DFT results

r²SCAN gives SrHfO3 (Pnma) an energy given off on taking up solid Si of 0.00 eV per Si atom and a mass that the first step takes up as Si of 0.0 %.